With r2SCAN meta-GGA, we obtain for PbSr₂BaF₈ (No. 139) a volume of 17 A^3/atom.

Calculations on Rh₄Ge₃As (No. 6) with r2SCAN meta-GGA yield an interband imaginary permittivity ε″ at 0.5 eV of 13, an interband imaginary permittivity ε″ at 0.75 eV of 10, an interband imaginary permittivity ε″ at 1 eV of 9.4, an interband imaginary permittivity ε″ at 1.25 eV of 12, an interband imaginary permittivity ε″ at 1.5 eV of 17 and an interband imaginary permittivity ε″ at 2 eV of 21.

Calculations on C10H16MnO9S (P21) with r2SCAN+rVV10 yield a me* of 5.80 m₀.

With r2SCAN meta-GGA, we obtain for Sn₃GaBa (No. 107) a ħω_p of 5.64 eV, a root-mean-square Fermi velocity of 10.1 ×10⁵ m/s, a ρλ of 17.0 ×10⁻¹⁶ Ω m², a smallest intraband plasma frequency of 1.62 eV, a maximum plasma frequency of 6.82 eV and a resistivity–mean free path product along the best axis of 11.8 ×10⁻¹⁶ Ω m².

Calculations on Ir₅Rh₅Fe₂ (No. 2) with r2SCAN meta-GGA yield a magnetic moment per atom of 0.0 μ_B/atom.

Calculations on Mo₃V₄Ti₄ (No. 12) with r2SCAN meta-GGA yield a closest V–Mo contact distance of 2.60 Å and a closest Ti–Mo contact distance of 2.61 Å.

With r2SCAN meta-GGA, we obtain for IrMgB (No. 187) a wavelength of the reflectance dip of 570 nm and a dip reflectance of 36 %.

With HSE06 hybrid DFT, we obtain for Ta₂CaLi₂O₇ (No. 62) a theoretical bandgap of 4.5 eV.